Compound, Symmetry, Case, Method, Remark, Isotropic ¹¹⁵In hyperfine coupling a [MHz], Axial ¹¹⁵In hyperfine coupling b (A∥ = a + 2b) [MHz]
cubic indium oxide, -, "nitrogen–tin complex (N_O–Sn_In), charge +1, spin 1/2, on the In site with 6 O at a mean 2.18 Å, about C1 symmetry, nucleus: In with 5 O at 2.16 to 2.23 Å and 1 N at 2.17 Å, 2.17 Å from the atom with the most spin", HSE, the isotropic part lacks core polarization, -166, -0.92
zincblende indium phosphide, No. 216, "oxygen–sulfur complex (O_P–S_P), charge +1, spin 1/2, about Cs symmetry, nucleus: In with 4 P at 2.55 to 2.58 Å, 4.39 Å from the atom with the most spin, mean of 2 alike", r2SCAN on HSE06 geometries, this charge is never the stable one; the isotropic part lacks core polarization; in a test radical the isotropic part was over 25% off the all-electron value, 107, 4.44